First-principles data

- Cr4Ga intermetallic [No. 87]: r2SCAN length of lattice vector a 6.392 Å, length of lattice vector c 2.887 Å, volumetric mass density 7.820 g/cm3, ⟨dNN⟩ 2.449 Å, mean Ga–neighbor distance (14 nearest neighbors) 2.666 Å